## EuBS3O12 (C2/c)
r²SCAN results
avg. Bader charge (Eu): 2.33 e
avg. Bader charge (B): 2.46 e
avg. Bader charge (S): 4.12 e
avg. Bader charge (O): -1.43 e